{"compound": "PtOF2", "space_group": "Pca2_1", "system": "p-type carriers", "method": "r²SCAN+SOC", "remark": "The undoped crystal's own electrons and holes change the coefficient by 10 μV/K or more up to 10¹⁸ per cm³ at 600 K and up to 10²⁰ at 900 K, and the second set's often at heavier doping and lower temperature too. Those values, of which some even have their sign reversed, hang on the gap, and on giving electrons and holes the same relaxation time. r2SCAN usually makes a gap too narrow. HSE06 gives these bands a gap of 2.24 eV; The holes are so heavy that they may hop rather than move in bands, which the calculation assumes", "thermopower S with 1e+18 carriers/cm³ at room temperature [μV/K]": 709, "thermopower S with 1e+19 carriers/cm³ at room temperature [μV/K]": 511, "thermopower S with 1e+20 carriers/cm³ at room temperature [μV/K]": 314, "thermopower S with 1e+21 carriers/cm³ at room temperature [μV/K]": 128}
{"compound": "AgP15 (silver phosphide)", "space_group": "P-1", "system": "conduction-band electrons", "method": "r²SCAN+SOC", "remark": "The undoped crystal's own electrons and holes change the coefficient by 10 μV/K or more up to 10¹⁸ per cm³ at 900 K, and the second set's often at heavier doping and lower temperature too. Those values hang on the gap, and on giving electrons and holes the same relaxation time. r2SCAN usually makes a gap too narrow. HSE06 gives these bands a gap of 1.64 eV", "thermopower S with 1e+18 carriers/cm³ at room temperature [μV/K]": -512, "thermopower S with 1e+19 carriers/cm³ at room temperature [μV/K]": -319, "thermopower S with 1e+20 carriers/cm³ at room temperature [μV/K]": -160, "thermopower S with 1e+21 carriers/cm³ at room temperature [μV/K]": -56}
{"compound": "HgBeS2", "space_group": "I-42d", "system": "holes", "method": "r²SCAN+SOC", "thermopower S with 1e+18 carriers/cm³ at room temperature [μV/K]": 533, "thermopower S with 1e+19 carriers/cm³ at room temperature [μV/K]": 342, "thermopower S with 1e+20 carriers/cm³ at room temperature [μV/K]": 184, "thermopower S with 1e+21 carriers/cm³ at room temperature [μV/K]": 83}
{"compound": "Ba2Cd2As3 (barium cadmium arsenide)", "space_group": "C2/m", "system": "p-type carriers", "method": "r²SCAN+SOC", "remark": "The undoped crystal's own electrons and holes change the coefficient by 10 μV/K or more up to 10¹⁹ per cm³ at 600 K and up to 10¹⁹ at 900 K, and the second set's often at heavier doping and lower temperature too. Those values, of which some even have their sign reversed, hang on the gap, and on giving electrons and holes the same relaxation time. r2SCAN usually makes a gap too narrow. HSE06 gives these bands a gap of 0.65 eV", "thermopower S with 1e+18 carriers/cm³ at room temperature [μV/K]": 480, "thermopower S with 1e+19 carriers/cm³ at room temperature [μV/K]": 283, "thermopower S with 1e+20 carriers/cm³ at room temperature [μV/K]": 97, "thermopower S with 1e+21 carriers/cm³ at room temperature [μV/K]": -8}
{"compound": "Ba3In2(PO4)4", "space_group": "P2_1/c", "system": "conduction-band electrons", "method": "r²SCAN+SOC", "thermopower S with 1e+18 carriers/cm³ at room temperature [μV/K]": -409, "thermopower S with 1e+19 carriers/cm³ at room temperature [μV/K]": -217, "thermopower S with 1e+20 carriers/cm³ at room temperature [μV/K]": -70}
{"compound": "Li4SeO5", "space_group": "C2/c", "system": "conduction-band electrons", "method": "r²SCAN+SOC", "thermopower S with 1e+18 carriers/cm³ at room temperature [μV/K]": -458, "thermopower S with 1e+19 carriers/cm³ at room temperature [μV/K]": -264, "thermopower S with 1e+20 carriers/cm³ at room temperature [μV/K]": -100, "thermopower S with 1e+21 carriers/cm³ at room temperature [μV/K]": -26}
{"compound": "luzonite-type In0.75Ga0.25As", "space_group": "P-43m", "system": "p-type carriers", "method": "r²SCAN+SOC", "remark": "The undoped crystal's own electrons and holes change the coefficient by 10 μV/K or more up to 10¹⁸ per cm³ at 300 K, up to 10¹⁹ at 600 K and up to 10¹⁹ at 900 K, and the second set's often at heavier doping and lower temperature too. Those values, of which some even have their sign reversed, hang on the gap, and on giving electrons and holes the same relaxation time. r2SCAN usually makes a gap too narrow. HSE06 gives these bands a gap of 0.48 eV", "thermopower S with 1e+18 carriers/cm³ at room temperature [μV/K]": 433, "thermopower S with 1e+19 carriers/cm³ at room temperature [μV/K]": 264, "thermopower S with 1e+20 carriers/cm³ at room temperature [μV/K]": 109, "thermopower S with 1e+21 carriers/cm³ at room temperature [μV/K]": 42}
{"compound": "Cu4HfS4 (copper hafnium sulfide)", "space_group": "I-42m", "system": "p-type carriers", "method": "HSE06+SOC", "thermopower S with 1e+18 carriers/cm³ at room temperature [μV/K]": 684, "thermopower S with 1e+19 carriers/cm³ at room temperature [μV/K]": 488, "thermopower S with 1e+20 carriers/cm³ at room temperature [μV/K]": 306, "thermopower S with 1e+21 carriers/cm³ at room temperature [μV/K]": 162}
{"compound": "NdPdAs (neodymium palladium arsenide)", "space_group": "P6_3/mmc", "system": "conduction-band electrons", "method": "r²SCAN+SOC", "remark": "The undoped crystal's own electrons and holes change the coefficient by 10 μV/K or more up to 10²¹ per cm³ at 300 K, up to 10²¹ at 600 K and up to 10²¹ at 900 K, and the second set's often at heavier doping and lower temperature too. Those values hang on the overlap, and on giving electrons and holes the same relaxation time. r2SCAN can close a real gap. In the DFT code and without spin-orbit coupling, HSE06 gives these bands no gap", "thermopower S with 1e+18 carriers/cm³ at room temperature [μV/K]": -8, "thermopower S with 1e+19 carriers/cm³ at room temperature [μV/K]": -8, "thermopower S with 1e+20 carriers/cm³ at room temperature [μV/K]": -9, "thermopower S with 1e+21 carriers/cm³ at room temperature [μV/K]": -19}
{"compound": "Pb2ZrTiO6 (lead zirconium titanium oxide)", "space_group": "R3m", "system": "conduction-band electrons", "method": "HSE06+SOC", "thermopower S with 1e+18 carriers/cm³ at room temperature [μV/K]": -488, "thermopower S with 1e+19 carriers/cm³ at room temperature [μV/K]": -292, "thermopower S with 1e+20 carriers/cm³ at room temperature [μV/K]": -122, "thermopower S with 1e+21 carriers/cm³ at room temperature [μV/K]": -64}
{"compound": "Ba10(PO4)6S", "space_group": "P-3", "system": "conduction-band electrons", "method": "HSE06+SOC", "thermopower S with 1e+18 carriers/cm³ at room temperature [μV/K]": -524, "thermopower S with 1e+19 carriers/cm³ at room temperature [μV/K]": -329, "thermopower S with 1e+20 carriers/cm³ at room temperature [μV/K]": -154, "thermopower S with 1e+21 carriers/cm³ at room temperature [μV/K]": -33}
{"compound": "Sr2ZnS3 (strontium zinc sulfide)", "space_group": "Pnma", "system": "conduction-band electrons", "method": "HSE06+SOC", "thermopower S with 1e+18 carriers/cm³ at room temperature [μV/K]": -406, "thermopower S with 1e+19 carriers/cm³ at room temperature [μV/K]": -216, "thermopower S with 1e+20 carriers/cm³ at room temperature [μV/K]": -72}
{"compound": "SrErCuS3 (strontium erbium copper sulfide)", "space_group": "Cmcm", "system": "conduction-band electrons", "method": "r²SCAN+SOC", "thermopower S with 1e+18 carriers/cm³ at room temperature [μV/K]": -443, "thermopower S with 1e+19 carriers/cm³ at room temperature [μV/K]": -250, "thermopower S with 1e+20 carriers/cm³ at room temperature [μV/K]": -91, "thermopower S with 1e+21 carriers/cm³ at room temperature [μV/K]": -22}
{"compound": "Mg2Ga2Se2S3", "space_group": "P-3m1", "system": "p-type carriers", "method": "r²SCAN+SOC", "thermopower S with 1e+18 carriers/cm³ at room temperature [μV/K]": 618, "thermopower S with 1e+19 carriers/cm³ at room temperature [μV/K]": 422, "thermopower S with 1e+20 carriers/cm³ at room temperature [μV/K]": 242, "thermopower S with 1e+21 carriers/cm³ at room temperature [μV/K]": 68}
{"compound": "Na2AgSb (sodium silver antimonide)", "space_group": "Cmcm", "system": "conduction-band electrons", "method": "r²SCAN+SOC", "remark": "The undoped crystal's own electrons and holes change the coefficient by 10 μV/K or more up to 10¹⁸ per cm³ at 900 K, and the second set's often at heavier doping and lower temperature too. Those values hang on the gap, and on giving electrons and holes the same relaxation time. r2SCAN usually makes a gap too narrow. HSE06 gives these bands a gap of 0.99 eV", "thermopower S with 1e+18 carriers/cm³ at room temperature [μV/K]": -427, "thermopower S with 1e+19 carriers/cm³ at room temperature [μV/K]": -242, "thermopower S with 1e+20 carriers/cm³ at room temperature [μV/K]": -107, "thermopower S with 1e+21 carriers/cm³ at room temperature [μV/K]": -30}
{"compound": "Sr3Ta6Si4O26", "space_group": "P-62m", "system": "conduction-band electrons", "method": "r²SCAN+SOC", "thermopower S with 1e+18 carriers/cm³ at room temperature [μV/K]": -639, "thermopower S with 1e+19 carriers/cm³ at room temperature [μV/K]": -441, "thermopower S with 1e+20 carriers/cm³ at room temperature [μV/K]": -242, "thermopower S with 1e+21 carriers/cm³ at room temperature [μV/K]": -40}
{"compound": "WTe2", "space_group": "Pmn21", "system": "electrons", "method": "HSE06+SOC", "thermopower S with 1e+18 carriers/cm³ at room temperature [μV/K]": -7, "thermopower S with 1e+19 carriers/cm³ at room temperature [μV/K]": -14, "thermopower S with 1e+20 carriers/cm³ at room temperature [μV/K]": -58, "thermopower S with 1e+21 carriers/cm³ at room temperature [μV/K]": -21}
{"compound": "MgHgO2", "space_group": "C2/c", "system": "holes", "method": "r²SCAN+SOC", "thermopower S with 1e+18 carriers/cm³ at room temperature [μV/K]": 627, "thermopower S with 1e+19 carriers/cm³ at room temperature [μV/K]": 429, "thermopower S with 1e+20 carriers/cm³ at room temperature [μV/K]": 235, "thermopower S with 1e+21 carriers/cm³ at room temperature [μV/K]": 82}
{"compound": "BiAsSe3", "space_group": "P21/m", "system": "electrons", "method": "HSE06+SOC", "thermopower S with 1e+18 carriers/cm³ at room temperature [μV/K]": -362, "thermopower S with 1e+19 carriers/cm³ at room temperature [μV/K]": -188, "thermopower S with 1e+20 carriers/cm³ at room temperature [μV/K]": -102, "thermopower S with 1e+21 carriers/cm³ at room temperature [μV/K]": -23}
{"compound": "BaIrP (barium iridium phosphide)", "space_group": "P2_13", "system": "p-type carriers", "method": "HSE06+SOC", "thermopower S with 1e+18 carriers/cm³ at room temperature [μV/K]": 6, "thermopower S with 1e+19 carriers/cm³ at room temperature [μV/K]": 6, "thermopower S with 1e+20 carriers/cm³ at room temperature [μV/K]": 5, "thermopower S with 1e+21 carriers/cm³ at room temperature [μV/K]": 4}
{"compound": "Ag2InGaSe4", "space_group": "I-4", "system": "holes", "method": "r²SCAN+SOC", "remark": "The undoped crystal's own electrons and holes change the coefficient by 10 μV/K or more up to 10¹⁸ per cm³ at 600 K and up to 10¹⁹ at 900 K, and the second set's often at heavier doping and lower temperature too. Those values, of which some even have their sign reversed, hang on the gap, and on giving electrons and holes the same relaxation time. r2SCAN usually makes a gap too narrow. HSE06 gives these bands a gap of 1.15 eV", "thermopower S with 1e+18 carriers/cm³ at room temperature [μV/K]": 458, "thermopower S with 1e+19 carriers/cm³ at room temperature [μV/K]": 272, "thermopower S with 1e+20 carriers/cm³ at room temperature [μV/K]": 137, "thermopower S with 1e+21 carriers/cm³ at room temperature [μV/K]": 59}
{"compound": "Bi10O12(SeO4)3", "space_group": "C2", "system": "holes", "method": "r²SCAN+SOC", "remark": "The holes are so heavy that they may hop rather than move in bands, which the calculation assumes", "thermopower S with 1e+18 carriers/cm³ at room temperature [μV/K]": 714, "thermopower S with 1e+19 carriers/cm³ at room temperature [μV/K]": 516, "thermopower S with 1e+20 carriers/cm³ at room temperature [μV/K]": 317, "thermopower S with 1e+21 carriers/cm³ at room temperature [μV/K]": 111}
{"compound": "Ba2MgSbAs", "space_group": "Cmc2_1", "system": "conduction-band electrons", "method": "r²SCAN+SOC", "thermopower S with 1e+18 carriers/cm³ at room temperature [μV/K]": -398, "thermopower S with 1e+19 carriers/cm³ at room temperature [μV/K]": -208, "thermopower S with 1e+20 carriers/cm³ at room temperature [μV/K]": -67, "thermopower S with 1e+21 carriers/cm³ at room temperature [μV/K]": -31}
{"compound": "Y2SnTe4 (yttrium tin telluride)", "space_group": "C2/m", "system": "conduction-band electrons", "method": "HSE06+SOC", "thermopower S with 1e+18 carriers/cm³ at room temperature [μV/K]": -483, "thermopower S with 1e+19 carriers/cm³ at room temperature [μV/K]": -292, "thermopower S with 1e+20 carriers/cm³ at room temperature [μV/K]": -134, "thermopower S with 1e+21 carriers/cm³ at room temperature [μV/K]": -27}